First-principles data

DFT-PBEsol gives Ga diffusion in fcc Ir (bulk) (remark: the same calculation in r2SCAN missed its lab check) an energy barrier for migration of the pair formed by Ga on an Ir site and an Ir vacancy of 2.54 eV.